DFT results

Task: estimate the DFT-LDA result for polar orthorhombic (Pca21) HfO2 with Sr on 3.12% of the cation sites and Ta on 6.25% of the cation sites (stress-free, one Hf29Ta2SrO64 SQS, homogeneous ferroelectric reversal, oxygen shifting across the cation planes via the Pbcm phase) (remark: not checked against measurements).
Answer: ΔE_sw (switching barrier) 154.8 meV per formula unit, E_reversed − E_initial (dopants fixed in place) 0.0 meV per formula unit and spontaneous polarization P_s (half the switched charge along c) 67.2 μC cm⁻²

Task: estimate the HSE06 on r2SCAN+rVV10 geometries result for polar orthorhombic (Pca21) HfO2 with Sr on 3.12% of the cation sites and W on 3.12% of the cation sites (zero stress, single Hf30SrWO64 SQS, homogeneous polarization switching via the tetragonal phase) (remark: not checked against measurements; probably an upper bound; the tetragonal structure is distorted).
Answer: ΔE_sw (switching barrier) 55.1 meV per formula unit

Task: estimate the r2SCAN+rVV10 result for GaN (wurtzite), Sr content 4.17% and Ti content 4.17% of cation sites (0 GPa, one Ga44Sr2Ti2N48 quasirandom supercell, spatially uniform +P to −P switching through P6_3/mmc) (remark: not checked against measurements).
Answer: ΔE_sw (switching barrier) 440.8 meV per formula unit, E_reversed − E_initial (dopants fixed in place) 4.1 meV per formula unit and spontaneous polarization P_s (half the switched charge along c) 130.8 μC cm⁻²